DFT results

| formula | space group | case | functional | remark | result |
|---|---|---|---|---|---|
| LaPd8Cu4 | C2/m, monoclinic | - | optPBE-vdW | - | DOS near EF (about ±0.4 eV) 0.750 states/eV per atom |
| K8Na3Tl13 | R-3m, rhombohedral | neutral K_i, 24-atom simulation cell | LDA | doubtful: the average over energy may be far from the value at the Fermi level itself, and can even change the other way | DOS near EF (about ±0.4 eV) 0.376 states/eV per atom |
| Pd9Cu2Zn | P4/mmm | neutral Pd vacancy (site 1 of 4), 48-atom cell | r²SCAN+rVV10 | - | DOS near EF (about ±0.4 eV) 0.844 states/eV per atom |
| Ba3Ta2TiO9 | P-3m1, trigonal | - | LDA | - | DOS near EF (about ±0.4 eV) 0.245 states/eV per atom |
| V6NiPt3 | Amm2, orthorhombic | - | SOGGA | - | DOS near EF (about ±0.4 eV) 0.893 states/eV per atom |
| LaRhNiSnSb | Cmme, orthorhombic | In_Sb, site fraction 1/6 | PBEsol | - | DOS near EF (about ±0.4 eV) 0.572 states/eV per atom |
| Mg6La2Ge3 | P-62m, hexagonal | - | r²SCAN | - | DOS near EF (about ±0.4 eV) 0.190 states/eV per atom |
| Fe6B2Si | Immm | neutral Si-on-B antisite (9-fold site), 36-atom cell | PBEsol | - | DOS near EF (about ±0.4 eV) 1.044 states/eV per atom; spin polarization near EF -8.36 %; cell spin magnetic moment 30.86 μ_B; highest spin moment of any atom 1.803 μ_B |
| FeCoNi2B2 | Cm, monoclinic | Ir_Co, site fraction 1/6 | PBEsol | - | DOS near EF (about ±0.4 eV) 0.904 states/eV per atom; spin polarization near EF -39.39 %; highest spin moment of any atom 2.012 μ_B |
| MoPd12 | Im-3 | neutral Pd vacancy, 26-atom cell | PBEsol | - | DOS near EF (about ±0.4 eV) 1.161 states/eV per atom |
| Fe2CoNi5 | Pbam, orthorhombic | neutral V_Ni (site 2 of 3), 32-atom simulation cell | r²SCAN | - | DOS near EF (about ±0.4 eV) 0.581 states/eV per atom; spin polarization near EF -52.96 %; cell spin magnetic moment 44.4 μ_B; highest spin moment of any atom 3.181 μ_B |
| Ti2Te | I4/mmm, tetragonal | Hf_Ti, site fraction 1/18 | PBEsol | - | DOS near EF (about ±0.4 eV) 0.883 states/eV per atom |